Within GGA-PBEsol, Mo3Fe3Ge2 in Pmmm is found to have a magnetic moment per atom of 0.74 μ_B/atom.